Computed values

Calculations on the surface reaction SiH$_{3}$CH$_{3}$_ad → SiH$_{2}$CH$_{3}$_ad + H_ad on Si-terminated TaSi$_{2}$(10-12) in the presence of 7.9 coadsorbed Br per nm² (A = 1.53 nm²) with harmonic transition-state theory on RPBE//rev-vdW-DF2 (remark: the layer has a lower arrangement that the search missed; the surface itself rearranges; the layer rearranges into a higher form than its reference, and a lower one may exist; may include a further rebuilding of the surface; only an estimate, as no saddle converged) yield a common logarithm of the reaction probability per surface collision from the gas phase at 300 °C, layer blocking not included of -21.6.
Calculations on a bilayer of MoSiGeN4 (N-Si-N-Mo-N-Ge-N from the bottom) in AbBcBbA AcCbCcA stacking (stacking order: bottom → top, anions: uppercase) with rev-vdW-DF2 (remark: not checked against measurements) yield an energy of this stacking minus that of AbBcBbA BaAcAaB stacking of 77.14 meV per unit cell, an interlayer spacing d (between the facing atomic planes) of 3.443 angstrom and an electrostatic potential jump from the vacuum below to the vacuum above of -1044.6 mV.
Calculations on Ir at an interstitial site in β-Si$_{3}$N$_{4}$ (charge -2, spin 1/2, about C3h symmetry, nucleus: Si with 4 N at 1.72 to 1.74 Å, 6.05 Å from the atom with the most spin, mean of 6 alike) with r2SCAN on HSE06 geometries (remark: this charge is never the stable one) yield a site spin magnetisation (Voronoi-cell integration) of 0.000 electrons.
Calculations on a S–Zn defect pair ($\mathrm{S_{O}}$–$\mathrm{Zn_{Ga}}$) in monoclinic Ga$_{2}$O$_{3}$ (charge 0, spin 1/2, on the Ga site with 4 O at a mean 1.84 Å and the O site with 3 Ga at a mean 1.91 Å, about Cs symmetry, nucleus: S with 1 Zn at 2.31 Å and 2 Ga at 2.31 to 2.32 Å, part of the defect and with the most spin) with r2SCAN on HSE06 geometries (remark: this charge is never the stable one; the isotropic part lacks core polarization) yield a ³³S hfcc a$_{iso}$ of 47.6 MHz and a b(³³S) [A∥ = a + 2b] of 67.1 MHz.
With rev-vdW-DF2, we obtain for the reaction Rh(CH2CHCHCH2)(Cp)* → Rh(cyclo[CCHCHCHCH])(CH2CHCHCH2)* + H* on Rh(211) precovered with 7.9 NH per nm² (A = 1.78 nm²) a r(C···H) of the scissile bond in the transition structure of 1.70 angstrom, a transition-state imaginary-mode wavenumber with immobile slab atoms, sign dropped of 657 cm⁻¹, a q$_{ads}$(TS), net Bader charge of -0.42 e and a change in forward activation energy on including zero-point energy of -0.21 eV.
Calculations on the adsorbed product of the step O-H* + O-Zr(NEtMe)3* → (O)2Zr(NEtMe)2* + HNEtMe (earlier: Zr(NEtMe)4 binds at O-H and loses NEtMe as HNEtMe) on OH-terminated amorphous InGaZnO$_{4}$ (6.9 OH nm⁻²) (coverage = 0.86/nm2) with r2SCAN on r2SCAN+rVV10 geometries (remark: one small patch, and a learned potential made the glass; the surface is metastable, as it has a lower form; the product may have lower forms) yield a vacuum level (VL) shift due to the adsorbate, referenced to the adsorbate-free surface of -0.23 eV.
With rev-vdW-DF2, we obtain for Ti(CH$_{3}$)Cl$_{3}$ on aluminum-terminated γ-TiAl(110) with a pre-existing hydrogen coverage of 8.8 atoms per nm² (A = 1.37 nm²) a minimum adsorbate–surface Ti–Al distance of 2.70 angstrom, a shortest bond from adsorbate Ti to surface Ti of 2.78 angstrom, a minimum adsorbate–surface C–Al distance of 2.14 angstrom, a minimum adsorbate–surface Cl–Al distance of 2.32 angstrom, an internal Ti-C bond length of the adsorbate of 2.32 angstrom and a maximum C-H bond length within the adsorbate of 1.11 angstrom.
Calculations on a vanadium substitutional on Y in rhombohedral YOF [R-3m] with r2SCAN with HSE06 band edges (remark: less sure for a partly filled d or f shell; the carriers may be the host's own; a charge may not be stable; the host's gap may be too narrow; this method missed its lab check) yield an ε(-/2-) − E$_{v}$ of 5.99 eV, an E$_{c}$ − ε(-/2-) of 0.65 eV, an ε(2-/3-) − E$_{v}$ of 6.32 eV and an E$_{c}$ − ε(2-/3-) of 0.32 eV.
Calculations on CH$_{3}$OH* → CH$_{3}$O* + H* on Mo(110) precovered with 2.9 (CH$_{3}$)$_{3}$CN/nm² (A = 1.75 nm²) with r2SCAN+rVV10//rev-vdW-DF2 (remark: the same calculation in rev-vdW-DF2 missed its lab check on clean surfaces' barriers) yield an activation energy from the adsorbed reactant of 0.24 eV and an E$_{a}$,rev (from separately adsorbed products) of 2.10 eV.
Calculations on a Ca–Cl defect pair ($\mathrm{Ca_{Al}}$–$\mathrm{Cl_{O}}$) in α-Al$_{2}$O$_{3}$ [R-3c] (charge +1, spin 1/2, about C1 symmetry, nucleus: Al with 6 O at 1.78 to 2.22 Å, 2.22 Å from the atom with the most spin) with HSE (remark: the isotropic part lacks core polarization) yield a smallest-magnitude principal value of the ²⁷Al hyperfine tensor of -21.3 MHz, a ²⁷Al principal hyperfine constant A$_{ii}$ (middle in magnitude) of -22.3 MHz and a principal ²⁷Al hyperfine coupling of largest magnitude of -22.9 MHz.
With DD-PBE0 on HSE06 geometries, we obtain for Tc on Zr's site in monoclinic ZrO2 [P21/c] (charge -1, spin 1, about C1 symmetry, nucleus: Tc with 6 O at 2.00 to 2.22 Å, part of the defect and with the most spin) (remark: transition-metal guests' couplings missed their lab check; the orbital term is left out, and may be large) a ⁹⁹Tc Fermi contact coupling of -347 MHz and a technetium-99 anisotropic hyperfine coupling b (A∥ = a + 2b) of 76.0 MHz.
Calculations on Ge on Y's site next to Ge on Y's site in cubic Y2O3 [Ia-3] (charge +1, spin 1/2, on the Y site with 6 O at a mean 2.28 Å and the Y site with 6 O at a mean 2.28 Å, about C1 symmetry, nucleus: Ge with 4 O at 1.77 to 1.81 Å, part of the defect, 3.89 Å from the atom with the most spin) with r2SCAN on HSE06 geometries (remark: this charge is never the stable one) yield a ⁷³Ge quadrupolar coupling constant of 26.8 MHz and a site spin magnetisation (Voronoi-cell integration) of 0.001 electrons.
Calculations on an O-Hf2 dangling bond near the amorphous-HfO$_{2}$/monolayer-WSe$_{2}$ heterointerface (1.5 Å into the amorphous HfO2 from interface 1, total charge 0, reaction: O-H + H′2 → O-H′ + HH′) with HISS (remark: one path at one site in one model; HSE06 and r2SCAN have different tops; r2SCAN's zero-point terms may not suit the hybrids; not checked against measurements) yield an energy of the transition state with respect to a lone neutral passivated site and a free H$_{2}$ molecule of 2.07 eV.
Calculations on an ordered alloy formed by replacing 1 out of every 8 In atoms with Al in InP [F-43m] (charge-neutral In$_{7}$AlP$_{8}$ cell with F-43m symmetry, sheared on the (111) plane in the [11-2] direction, remaining stresses relaxed to zero) with RPBE yield a true shear stress at a shear strain of 42% of 4.50 GPa.
Calculations on a Lu–Y defect pair ($\mathrm{Lu_{Hf}}$–$\mathrm{Y_{Hf}}$) in monoclinic HfO$_{2}$ (charge -1, spin 1/2, about C1 symmetry, nucleus: Lu with 7 O at 2.16 to 2.29 Å, part of the defect, 2.24 Å from the atom with the most spin) with HSE (remark: this charge is never the stable one) yield a site spin magnetisation (Voronoi-cell integration) of -0.002 electrons, a s-projected spin magnetization within the atom's PAW sphere of -0.001 electrons, a PAW-sphere p spin population of the atom of -0.001 electrons, an integrated d spin density inside the atomic PAW sphere of -0.007 electrons and a f-projected spin magnetization within the atom's PAW sphere of 0.005 electrons.
Calculations on Ti/Au(111) (single adatom, 3% biaxial compression) with transition-state theory on RPBE with r2SCAN+rVV10's prefactor (remark: not checked against measurements; the search for paths was incomplete; a lower site may have been missed; the adatom is metastable, as it's lower once it enters or rearranges the surface; the prefactor is assumed, and may be tenfold off) yield a Γ$_{ex}$ per path for adatom exchange with a surface atom at 25 °C of 2.5e+09 s⁻¹, a Γ$_{ex}$ per path for adatom exchange with a surface atom at 100 °C of 1e+10 s⁻¹, a Γ$_{ex}$ per path for adatom exchange with a surface atom at 250 °C of 5.1e+10 s⁻¹ and a Γ$_{ex}$ per path for adatom exchange with a surface atom at 400 °C of 1.2e+11 s⁻¹.